## single Ag adatom on the Ag(110) surface
transition-state theory on RPBE with r2SCAN+rVV10's prefactor results
remark: the same calculation in r2SCAN+rVV10 missed its lab check on barriers
per-path rate constant for hopping in the lowest-barrier direction at 25 °C: 1.8e+08 s⁻¹
per-path rate constant for hopping in the lowest-barrier direction at 100 °C: 1.1e+09 s⁻¹
per-path rate constant for hopping in the lowest-barrier direction at 250 °C: 9e+09 s⁻¹
per-path rate constant for hopping in the lowest-barrier direction at 400 °C: 2.9e+10 s⁻¹

## Ta (Im-3m), Ta vacancy at the 1/2⟨111⟩ edge dislocation, Burgers vector 1/2⟨111⟩, line along ⟨112⟩, glide plane (110), one defect per 8.0 Å of line
GGA-PBEsol results
remark: the same calculation in r2SCAN missed its lab check
E_b to the dislocation, positive if attractive: 1.98 eV

## In-Zn-O in the amorphous phase (In:Zn at. ratio 2:1), O atom (bonded to 3 In and 1 Zn; to 4 In and 1 Zn without the defect; 2.65 Å from the defect) at interstitial H (charge -1; as a hydroxyl; nearest metals Zn at 2.3 Å, In at 2.5 Å, In at 2.7 Å, In at 2.8 Å and In at 2.9 Å)
r²SCAN results
remark: not checked against measurements; a learned potential made the glass; it may ionize in a larger cell; metals trap two of the electrons, and in HSE06 such forms are almost never as stable as charge +1; without the cell's charged background, about 0.2 eV higher per unit of positive charge; with the core hole its sign may differ
initial-state O 1s binding energy relative to the average for oxygen in the defect-free film: 0.13 eV
defect-induced initial-state shift in the O 1s binding energy of the same atom: 0.05 eV

## Ru (P63/mmc, no. 194), randomly placed Pd atoms on Ru sites, c = 12.0/100 per lattice site
GGA-PBEsol results
typical Pd–Pd nearest-neighbor distance: 2.68 Å
typical separation of Pd from its nearest Ru neighbour: 2.64 Å
typical Ru–Ru nearest-neighbor distance: 2.60 Å

## CHC(CF3)(O)O(ads) on Ir(100)
rev-vdW-DF2 results
nearest-neighbour C_ads–Ir_surf distance: 2.01 Å
nearest-neighbour O_ads–Ir_surf distance: 2.03 Å
C-H bond length of the adsorbed species: 1.10 Å
maximum C–C bond distance in the adsorbate: 1.55 Å
largest C-O bond length inside the adsorbate: 1.51 Å
largest C-F bond length inside the adsorbate: 1.35 Å

## GaSb-I, Au_{i} center
r2SCAN+rVV10 with HSE06 band edges results
remark: a lower state may be missing; a further charge may be stable
maximum stable charge state, q_max: 1 e
lowest stable defect charge state: 0.00 e

## hydroxylated α-Al2O3(0001) slab carrying 15.3 bridging OH groups per square nanometer of surface, C atom (bonded to H, 2 C and Mg; one of 3 alike) of intact adsorbed MgCp2, coverage = 0.73/nm2
HSE06 ΔSCF on r2SCAN+rVV10 geometries results
remark: its lab check passed, but had no case like this; partly dissociated, with a bond stretched by over 18%
C 1s BE (vs. E_vac of the adsorbate-free surface, one-point calibration to experiment): 286.80 eV

## In-Ga-O in the amorphous phase (In:Ga at. ratio 2:1), O atom (bonded to 2 In and 1 Ga; to 3 In and 1 Ga without the defect; 2.52 Å from the defect) at an O vacancy (charge +2; the missing O was bonded to 3 In; nearest metals In at 2.3 Å, In at 2.6 Å, Ga at 2.9 Å, In at 3.3 Å and Ga at 3.4 Å)
LAK on r2SCAN geometries results
remark: such values missed their lab check; a learned potential made the glass
C_Q (e²qQ/h) of ¹⁷O: 5.04 MHz

## P at the Σ19 (331)[1-10] symmetric tilt grain boundary in fcc Cu, one solute atom per 1.11 nm²
RPBE results
remark: the same calculation in r2SCAN missed its lab check
minimum segregation energy over all sites, relative to a substitutional site in bulk Cu (negative if bound): -0.44 eV

## gas-phase formation of Rh(NH2)3F3 and HF from Rh(NH2)2F4 and NH3 by protonolysis
ωB97X-D3(BJ) results
remark: spin-contaminated
298 K reaction entropy at 1 bar: -0.1 J/(mol K)
ΔZPE_rxn: -2.6 kJ/mol

## β-Si3N4(10-10) with surface group densities of 4.5 nm⁻² for NH2 and 4.5 nm⁻² for NH, etch step (*N)3Si(NH2) + HCl(g) → (*N)2SiCl(NH2) + *NH (HCl breaking the Si-N back bond), in-plane cell area of 1.32 nm²
r2SCAN+rVV10 results
remark: not checked against measurements; a proton is already shared or passed in the adsorbed state
adsorption energy E_ads before reaction (negative = exothermic): -1.52 eV

## Cu2O(111) slab with 7.3 HCl per nm² adsorbed on its originally bare surface, cell area 1.24 nm²
r2SCAN+rVV10 results
remark: a rebuilt layer, which a real surface needn't reach
vacuum level shift relative to the unmodified surface, referenced to the electrostatic potential deep in the slab: 0.23 eV

## low-density a-InGaZnO4 (ρ = 5.53 g/cm³), O atom (bonded to 2 Ga and 1 Zn; 3.31 Å from the defect) at an O vacancy holding one H (charge -1; as H on metal; the missing O was bonded to 1 Ga and 2 Zn; nearest metals Zn at 1.2 Å, Zn at 1.8 Å, Ga at 1.9 Å, Zn at 3.3 Å and Ga at 3.8 Å)
LAK on r2SCAN geometries results
remark: such values missed their lab check; a learned potential made the glass; it may ionize in a larger cell; metals trap two of the electrons, and in HSE06 such forms are almost never as stable as charge +1
C_Q (e²qQ/h) of ¹⁷O: 4.08 MHz

## Ga-Zn-O in the amorphous phase (Ga:Zn at. ratio 1:2), O atom (bonded to 1 Ga and 3 Zn; 3.28 Å from the defect) at an O vacancy (charge +2; the missing O was bonded to 1 Ga and 2 Zn; nearest metals Zn at 1.8 Å, Ga at 1.9 Å, Zn at 2.2 Å, Ga at 3.1 Å and Zn at 3.4 Å)
HSE06 on r2SCAN geometries results
remark: such values missed their lab check; a learned potential made the glass; includes a lasting rearrangement of the glass
C_Q (e²qQ/h) of ¹⁷O: 1.50 MHz

## periclase (MgO), Ni_{Mg} center, charge 0, spin 1, about Oh symmetry, nucleus: Ni with 6 O at 2.11 Å, part of the defect and with the most spin
r2SCAN on HSE06 geometries results
remark: not checked against measurements
⁶¹Ni quadrupole coupling constant: 0.00 MHz

## a single W adatom at an A step (with a square microfacet) of Rh(111)
transition-state theory on r2SCAN+rVV10 with PBEsol's prefactor results
remark: this method missed its lab check on barriers; the adatom is metastable, as it's lower once it enters or rearranges the surface; the slab's magnetism may be an artefact; the prefactor is assumed, and may be tenfold off
step-edge exchange rate per path for adatom descent at 25 °C: 1.4e+09 s⁻¹
step-edge exchange rate per path for adatom descent at 100 °C: 6.4e+09 s⁻¹
step-edge exchange rate per path for adatom descent at 250 °C: 3.7e+10 s⁻¹
step-edge exchange rate per path for adatom descent at 400 °C: 9.6e+10 s⁻¹

## CoH(tmeda)Cl + SiCl(CH3)3 product channel of the gas-phase Co(tmeda)Cl2 + SiH(CH3)3 reaction, tmeda: tetramethylethylenediamine
transition-state theory with Eckart tunneling on r2SCAN-D4//ωB97X-D3(BJ) results
remark: not checked against measurements
log10(k_∞/cm³ molecule⁻¹ s⁻¹) at 100 °C: -29.2
log10(k_∞/cm³ molecule⁻¹ s⁻¹) at 200 °C: -26.4
log10(k_∞/cm³ molecule⁻¹ s⁻¹) at 300 °C: -24.5
log10(k_∞/cm³ molecule⁻¹ s⁻¹) at 400 °C: -23.2

## clean, 2×1-reconstructed (001) face of silicon, band of the Si-N stretch of NH2 bonded to Si (one mode per cell) at the reacting site after the step NH3(g) → NH2* + H* (at the two atoms of one dimer (bare Si and bare Si)), simulation cell of 2.4 nm²
r2SCAN+rVV10 results
remark: not checked against measurements; the product may have lower forms
infrared intensity I_⊥ (per cell, field perpendicular to the surface plane): 14 km/mol

## monoclinic HfO2 (P21/c, no. 14), W_{Hf}–C_{O} complex, charge 0, on the O site with 3 Hf at 2.04 to 2.14 Å, atom: C with 1 W at 1.77 Å and 2 Hf at 2.20 to 2.26 Å, part of the defect
r²SCAN results
QTAIM atomic charge of C in the ground state: -1.20 e

## luzonite-type Ga0.75Al0.25As, Sn_{Al} center, ordered alloy, under the most favorable growth conditions for the defect, Δμ_Sn = 0 eV and Δμ_Al = -1.1 eV relative to the elemental phases
r2SCAN with HSE06 band edges + a hydrogenic model with r2SCAN's band mass results
remark: not checked against measurements
formation energy in the 0 charge state with the Fermi level at the valence band maximum: 1.10 eV

## amorphous In-Ga-Zn oxide (In:Ga:Zn = 2:1:3), O atom (bonded to 2 In and 1 Zn at 1.96 to 2.15 Å), defect-free, quenched sample 7
r2SCAN with semicore states results
remark: such values missed their lab check; a learned potential made the glass
C_Q (e²qQ/h) of ¹⁷O: 3.60 MHz

## gaseous TeCl(OSiMe3), name: chloro(trimethylsiloxo)tellurium
binary-encounter-Bethe (BEB) theory on Hartree-Fock orbitals with an ωB97M-V threshold results
remark: not checked against measurements
Maxwellian electron-impact ionization rate coefficient at T_e = 2 eV: 6.8e-16 m³/s
Maxwellian electron-impact ionization rate coefficient at T_e = 3 eV: 4.7e-15 m³/s
Maxwellian electron-impact ionization rate coefficient at T_e = 5 eV: 2.9e-14 m³/s
Maxwellian electron-impact ionization rate coefficient at T_e = 10 eV: 1.4e-13 m³/s

## Ga-Zn-O in the amorphous phase (Ga:Zn at. ratio 2:1), O atom (neighbours Ga at 1.84 Å (which has 5 O), Ga at 1.86 Å (4 O), Ga at 1.96 Å (3 O); 2.85 Å from the defect) at an O vacancy (charge 0; the missing O was bonded to 3 Ga; nearest metals Ga at 1.5 Å, Ga at 1.9 Å, Ga at 2.2 Å, Ga at 3.1 Å and Zn at 3.4 Å), 1 eV broadening applied, energy calibrant: measured ZnO peak
LAK with a full core hole on r2SCAN geometries results
remark: such values missed their lab check; a learned potential made the glass; includes a lasting rearrangement of the glass
oxygen K-edge XAS onset (0.25 Mb cross-section threshold): 532.80 eV
E_centroid (O K-edge XAS, 528–548 eV): 538.74 eV
O K-edge XANES peak energy (peak 1 of 3): 535.4 eV
hν at the 2nd of 3 O K-edge absorption maxima: 538.6 eV
position of the 3rd of 3 oxygen K-edge X-ray absorption peaks: 544.3 eV

## amorphous SiO2 slab bearing 4.1 OH per square nanometer of surface, band of the rock of CH3 bonded to Si (mixed with the motion of the slab's own bonds; the 3rd highest in wavenumber of 3 such; one mode per cell) at the reacting site after the step O-H* + SiMe3Cl → O-SiMe3* + HCl, simulation cell of 1.5 nm²
GGA-PBEsol results
remark: such values missed their lab check in r2SCAN+rVV10; one small patch, and a learned potential made the glass; the product may have lower forms; less sure, as it couples to atoms that were held
harmonic vibrational frequency: 625 cm-1

## HfSiO4 (I41/amd, no. 141), Si_{Hf}–N_{O} complex, charge state +1
r²SCAN results
Bader effective charge of an individual Si atom at a distance of 3.5 Å from the defect center: 3.18 e
Bader effective charge of an individual Hf atom at a distance of 5.6 Å from the defect center: 2.73 e

## ordinary Si–Si bond with 2 extra H atoms near the interface of Si4O5N2 with Si(001), 0.1 angstroms inside the Si4O5N2 (amorphous) from interface 2
r²SCAN results
remark: one site in one model; a lower state of another sort isn't counted; not checked against measurements
defect passivation energy with chemical potentials set by H2 molecules (Fermi energy at Si midgap, negative if exothermic): 0.53 eV

## acetic acid adsorbed on a free monolayer of MoSe2, coverage 0.66 × 10¹⁴ cm⁻², molecular state
rev-vdW-DF2//r2SCAN+rVV10 results
remark: not checked against measurements
adsorption energy E_ads (negative = exothermic): -0.27 eV

## SiH2(NEt2)2 adsorbed on bare GaN(10-10), coverage 0.55 per nm², intact
HSE06-D3//r2SCAN+rVV10 results
remark: not checked against measurements; partly dissociated, with a bond stretched by over 18%
adsorption energy E_ads (negative = exothermic): -4.07 eV

## gas-phase formation of Cu(OOH) and HI from CuI and H2O2 by protonolysis
collision-limit rate theory on CCSD(T)//ωB97X-D3(BJ) results
remark: the same calculation in ωB97M-V missed its lab check on rates; no saddle was found, and the real rate may be far lower
base-10 logarithm of an upper limit to the limiting high-pressure rate constant k_∞ in cm³ molecule⁻¹ s⁻¹ at 100 °C: -30.8
base-10 logarithm of an upper limit to the limiting high-pressure rate constant k_∞ in cm³ molecule⁻¹ s⁻¹ at 200 °C: -26.1
base-10 logarithm of an upper limit to the limiting high-pressure rate constant k_∞ in cm³ molecule⁻¹ s⁻¹ at 300 °C: -23.1
base-10 logarithm of an upper limit to the limiting high-pressure rate constant k_∞ in cm³ molecule⁻¹ s⁻¹ at 400 °C: -20.9

## hydroxylated anatase TiO2(001) slab with 4.7 terminally bound OH per nm² of surface, O atom (in Br2HOTi; bonded to H and Ti, and to Ti of the surface) of the adsorbed product of the step O-TiBr3* + H2O → O-TiBr2(OH)* + HBr (earlier: TiBr4 binds at O-H and loses Br as HBr), coverage = 0.78/nm2
HSE06 ΔSCF on r2SCAN+rVV10 geometries results
remark: not checked against measurements; the real surface's full reconstruction is left out; the product may have lower forms
XPS chemical shift of O 1s vs. O bonded to 2 H in H2O(g): -2.51 eV

## pristine (001) facet of monoclinic-phase ZrO2, etch step *ZrCl3 + *O + HCl(g) → *ZrCl3-Cl + *O-H (HCl splitting its H-Cl bond; once the site has reacted with 3 HCl), in-plane cell area of 1.07 nm²
HSE06-D3(BJ)//r2SCAN+rVV10 results
remark: the surface is metastable, as it has a lower form
theoretical E_g of the thin slab before reaction, surface states included: 4.95 eV
highest occupied orbital energy of the initial slab on the absolute vacuum scale: -8.39 eV
E_LUMO − E_vac of the slab before reaction: -3.43 eV

## bond scission in (CH3)2NNH2* to give N(CH3)2* and NH2* on Mo(110) with a pre-existing CH2CHCHCH2 adlayer of density 1.8 nm⁻², A = 1.12 nm²
rev-vdW-DF2 results
remark: the layer has a lower arrangement that the search missed
TS bond distance of the cleaving N–N bond: 1.80 Å
ν_imag of the transition state (magnitude, slab frozen): 551 cm-1
q_ads(TS), net Bader charge: -0.25 e
ZPVE correction to the forward barrier height: -0.10 eV